Calculated properties

## monoclinic yttrium oxide (space group No. 12)
r2SCAN meta-GGA results
formation energy per atom: -3.8 eV atom⁻¹
experiment: Y2O3 (C): formation enthalpy -1905.3 kJ/mol (298 K)

## In2GeS (space group No. 122)
HSE06 hybrid DFT results
formation energy per atom: -0.3 eV atom⁻¹

## KLiO2 (space group No. 129)
r2SCAN meta-GGA results
formation energy per atom: -1.3 eV atom⁻¹

## MnV5Cl12 (space group No. 164)
r2SCAN+U+rVV10 results
formation energy per atom: -1.6 eV atom⁻¹

## La2AlI3 (space group No. 187)
r2SCAN meta-GGA results
formation energy per atom: -1.4 eV atom⁻¹

## LiYbH3 (space group No. 62)
r2SCAN meta-GGA results
formation energy per atom: -0.6 eV atom⁻¹

## lanthanum oxyorthosilicate (space group No. 14)
r2SCAN meta-GGA results
formation energy per atom: -3.6 eV atom⁻¹

## In2SnO5 (space group No. 63)
HSE06 hybrid DFT results
formation energy per atom: -1.6 eV atom⁻¹

## Nd3Sc2Ge3 (space group No. 193)
DFT (PBEsol) results
formation energy per atom: -0.8 eV atom⁻¹

## In3O2 (space group No. 164)
DFT (PBEsol) results
formation energy per atom: -1.0 eV atom⁻¹

## manganese titanate-II
r2SCAN+U results
formation energy per atom: -2.8 eV atom⁻¹
experiment: MnTiO3 (pyrophanite, R-3): formation enthalpy -1350.7 kJ/mol (298 K)

## TlAu3Ga2O6 (space group No. 193)
r2SCAN meta-GGA results
formation energy per atom: -1.0 eV atom⁻¹

## Ca2Pr3As4Br (space group No. 166)
r2SCAN+rVV10 results
formation energy per atom: -1.8 eV atom⁻¹

## Sr2Pt7AlAs3 (space group No. 119)
r2SCAN meta-GGA results
formation energy per atom: -0.8 eV atom⁻¹

## Ti2InC MAX phase
r2SCAN meta-GGA results
formation energy per atom: -0.8 eV atom⁻¹

## ZrAl3C3 (space group No. 194)
r2SCAN meta-GGA results
formation energy per atom: -0.4 eV atom⁻¹